Computed values

Task: estimate the r2SCAN+rVV10 with HSE06 band edges result for a film of Nowotny–Juza LiZnN(110) on monoclinic InNbO4(010).
Answer: hole barrier from LiZnN into InNbO4 2.71 eV and electron barrier from InNbO4 into LiZnN -0.26 eV